DFT results

Formula, System, Functional, Remark, Result
"antipolar Hf0.5Zr0.5O2 (Pbca, No. 61) with 6.25% N occupancy of the anion positions and 3.12% of the O positions unoccupied to compensate", "stress-free, one quasi-random Hf16Zr16O58N4 cell", PBEsol, not checked against measurements, calculated band gap (counting any defect levels) 2.9 eV
"Ga0.75Sc0.25N (wurtzite), Gd content 16.7% of cation sites", "stress-free, one quasi-random Ga28Sc12Gd8N48 cell", HSE06, this method missed its lab check; 4f levels left out, calculated band gap (counting any defect levels) 3.3 eV
rutile TiO2 supercell (8 formula units) with 1 Nd and 1 Ta substituting for Ti atoms, "lowest arrangement found, stress-free, space group P1", HSE06 on r2SCAN+rVV10 geometries, not checked against measurements; functionals give different forms of the rutile cell; 4f levels left out, calculated band gap 3.7 eV
antipolar orthorhombic (Pbca) ZrO2 with Ca on 3.12% of the cation sites and compensating vacancies on 1.56% of the O sites, "clamped to the polar phase's (111) plane at +2% biaxial strain, in its own lowest orientation, one quasi-random Zr31CaO63 cell", LDA, not checked against measurements, calculated band gap (counting any defect levels) 3.5 eV
"Y/Nb-codoped ZrO2 in the antipolar Pbca phase, 6.25 cation% Y and 6.25 cation% Nb", "clamped to the polar phase's (001) plane at -2% biaxial strain, in its own lowest orientation, one quasi-random Zr28Y2Nb2O64 cell", r2SCAN, not checked against measurements, calculated band gap (counting any defect levels) 3.6 eV
non-polar orthorhombic (Pbcn) Hf0.5Zr0.5O2 with Te on 12.5% of the cation sites, "stress-free, one quasi-random Hf14Zr14Te4O64 cell", HSE06 on r2SCAN+rVV10 geometries, not checked against measurements, calculated band gap (counting any defect levels) 4.6 eV
"ZnO (wurtzite), Mg content 50% of cation sites", "(0001) film at -3% biaxial strain, one quasi-random Zn24Mg24O48 cell, lowest unconstrained path found for polarization reversal in 48 formula units", HSE06 on r2SCAN+rVV10 geometries, -, calculated band gap (at the transition state) 3.7 eV
wurtzite-type AlN with calcium substituted on 25% and titanium on 25% of the cation sites, "stress-free, one quasi-random Al24Ca12Ti12N48 cell", r2SCAN, the same calculation in HSE06 missed its lab check, calculated band gap (counting any defect levels) 1.7 eV
"Al0.75Sc0.25N (wurtzite), B content 8.33% of cation sites", "(0001) film at +1% biaxial strain, one quasi-random Al32Sc12B4N48 cell", HSE06 on r2SCAN+rVV10 geometries, this method missed its lab check, calculated band gap (counting any defect levels) 3.3 eV
"tetragonal (P42/nmc) phase of ZrO2 doped with Y on 6.25% of cation sites, with 1.56% of the O sites vacant for charge compensation", "clamped to the polar phase's (111) plane at +2% biaxial strain, in its own lowest orientation, one quasi-random Zr30Y2O63 cell", HSE06 on r2SCAN+rVV10 geometries, "not checked against measurements; the tetragonal cell is distorted, and is tetragonal only on average", calculated band gap (counting any defect levels) 5.6 eV
polar orthorhombic (Pca21) HfO2 with Si on 6.25% of the cation sites, "(111) film at -2% biaxial strain, one quasi-random Hf30Si2O64 cell, uniform polarization reversal with the polar and spacer layers swapping roles", HSE06 on r2SCAN+rVV10 geometries, another path to the same state is lower, calculated band gap (at the transition state) 6.6 eV
"zinc and tungsten co-doped zinc blende AlN, 6.25 at.% Zn and 2.08 at.% W on the cation sublattice", "stress-free, one quasi-random Al44Zn3WN48 cell", HSE06 on r2SCAN+rVV10 geometries, this method missed its lab check, calculated band gap (counting any defect levels) 3.0 eV